| Compound | Space group | Functional | Shear modulus G [GPa] | Elastic modulus [GPa] |
|---|---|---|---|---|
| CsTaWN4 | P-3m1 | r²SCAN+rVV10 | 23 | 59 |
| LiPtSb2 | P-3m1 | r²SCAN | 24 | 63 |
| Ni₇Si₂ | P-31m, No. 162 | r²SCAN | 116 | 300 |
| VReCo2B2 | Pmn21 | r²SCAN | 194 | 488 |